DFT results

Compound  System  Functional  Remark  Result
amorphous HfO2 on amorphous In2O3  Hf atom (bonded to 5 O at 2.01 to 2.19 Å and 1 F at 2.11 Å; bonded to the added F; 5.7 Å into the amorphous HfO2 from the other interface) at an O vacancy with added F (charge +1; 5.5 Å into the amorphous HfO2 from the interface) in a stack  PBEsol ΔSCF on HSE06 geometries  atoms' shifts narrowly missed their lab check; one small model of the interface; the frozen core made Hf's shifts 21% too large in test molecules  core-level Hf 4f binding-energy shift (relative to the same atom without the defect) 0.67 eV; initial-state part of the Hf 4f shift (relative to the same atom without the defect) 0.70 eV; final-state (screening) part of the Hf 4f shift (relative to the same atom without the defect) -0.03 eV
TiN(111)/o-Hf0.5Zr0.5O2/TiN(111) capacitor with 5.6 excess O atoms/nm²  Hf atom (bonded to 1 N at 2.01 Å and 6 O at 2.10 to 2.38 Å; bonded to the added N; 2.9 Å into the orthorhombic Hf0.5Zr0.5O2 from the electrode's outer plane that the polarization points towards) at N on O's site (4.0 Å into the orthorhombic Hf0.5Zr0.5O2 from the electrode's outer plane that the polarization points towards) in a stack  LAK ΔSCF on r²SCAN geometries  atoms' shifts narrowly missed their lab check; one small model of the interface; the oxide has a head-to-head domain wall; without the defect, a final state screened by an electron from the metal, up to 1 eV under the poorly screened one; a final state screened by an electron from the metal, up to 1 eV under the poorly screened one; the frozen core made Hf's shifts 21% too large in test molecules  core-level Hf 4f binding-energy shift (relative to the same atom without the defect) -0.11 eV
β-trisilicon tetranitride  pair made of a Hf-for-Si substitution and a vacant N site (HfSi–VN), charge -3, on the N site with 3 Si at 1.73 to 1.74 Å, atom: Hf with 3 N at 2.05 to 2.09 Å and 2 Si at 2.57 Å, part of the defect  HSE06 ΔSCF on r²SCAN geometries  such values missed their lab check, which had only other elements; the frozen core may make Hf's shifts 10 to 20% too large  core-level Hf 4f binding-energy shift (relative to Hf on Si's site at charge 0) -3.79 eV
amorphous HfO2 film on a monolayer of WS2  Hf atom (bonded to 5 O at 1.97 to 2.11 Å; 3.2 Å from the defect's centre; 2.1 Å into the amorphous HfO2 from the interface) at an O dangling bond (backed by one Hf) (charge +1; 2.5 Å into the amorphous HfO2 from the interface) in a stack  r²SCAN ΔSCF on HSE06+D3(BJ) geometries  atoms' shifts narrowly missed their lab check; one small model of the interface; atoms move off their sites; the frozen core made Hf's shifts 21% too large in test molecules  core-level Hf 4f binding-energy shift (relative to the mean line inside the amorphous HfO2 without the defect) -0.13 eV
amorphous Hf0.5Zr0.5O2 film on amorphous SiO2  Hf atom (bonded to 6 O at 1.97 to 2.51 Å; 2.6 Å from the defect's centre; 0.7 Å into the amorphous Hf0.5Zr0.5O2 from the interface) at an O vacancy (charge +2; 2.7 Å into the amorphous Hf0.5Zr0.5O2 from the interface) in a stack  PBEsol ΔSCF on HSE06 geometries  atoms' shifts narrowly missed their lab check; one small model of the interface; includes a wider rearrangement of the stack; atoms move off their sites; the frozen core made Hf's shifts 21% too large in test molecules  core-level Hf 4f binding-energy shift (relative to the mean line inside the amorphous Hf0.5Zr0.5O2 without the defect) 0.82 eV; initial-state part of the Hf 4f shift (relative to the mean line inside the amorphous Hf0.5Zr0.5O2 without the defect) 0.63 eV; final-state (screening) part of the Hf 4f shift (relative to the mean line inside the amorphous Hf0.5Zr0.5O2 without the defect) 0.19 eV
amorphous HfO2 film on amorphous In3GaZn2O8  Hf atom (bonded to 5 O at 1.93 to 2.13 Å; 2.1 Å from the defect's centre; 1.5 Å into the amorphous HfO2 from the interface) at an O vacancy (charge 0; 0.5 Å into the amorphous In3GaZn2O8 from the interface) in a stack  PBEsol ΔSCF on HSE06 geometries  atoms' shifts narrowly missed their lab check; one small model of the interface; the frozen core made Hf's shifts 21% too large in test molecules  core-level Hf 4f binding-energy shift (relative to the mean line inside the amorphous HfO2 without the defect) -0.20 eV; initial-state part of the Hf 4f shift (relative to the mean line inside the amorphous HfO2 without the defect) -0.14 eV; final-state (screening) part of the Hf 4f shift (relative to the mean line inside the amorphous HfO2 without the defect) -0.06 eV
HfO2/SiO2 on Si0.75Ge0.25(001) strained to Si  Hf atom (bonded to 8 O at 2.08 to 2.46 Å; 2.1 Å into the amorphous HfO2 from the SiO2/HfO2 interface nearest the channel's upper face) in a stack  HSE06 ΔSCF  atoms' shifts narrowly missed their lab check; one small model of the interface; the alloy is an ordered stand-in; a final state kept from drawing electrons into an empty level; the frozen core made Hf's shifts 21% too large in test molecules  core-level Hf 4f binding-energy shift (relative to the mean line inside the amorphous HfO2) 0.35 eV
wurtzite aluminium nitride  pair made of a Be-for-Al substitution and a Hf-for-Al substitution (BeAl–HfAl), charge 0, atom: Hf with 5 N at 2.00 to 2.77 Å, part of the defect  PBEsol ΔSCF on r²SCAN geometries  such values missed their lab check, which had only other elements; the frozen core may make Hf's shifts 10 to 20% too large  core-level Hf 4f binding-energy shift (relative to Hf on Al's site at charge +1) -0.61 eV